## Mg2Si2As3P (space group C2)
LDA results
remark: doubtful: it includes the strain energy of another functional's geometry
mixing enthalpy with respect to I-42d MgSiP2 and I-42d MgSiAs2: 1.939 meV atom⁻¹